Calculated properties

Q: What does r2SCAN give for La on the Ga site ($\mathrm{La_{Ga}}$) in wurtzite GaN (space group #186) (defect charge +1, spin magnetic moment 1 μ$_{B}$) (remark: rough, as its electronic state depends on the k-points)?
A: The distance between La and its nearest N neighbour is 2.27 Å, the lanthanum–nitrogen separation for the 2nd to 3rd closest neighbouring nitrogen atoms is 2.28 Å and the separation between lanthanum and its 4th closest neighboring nitrogen atom is 2.31 Å.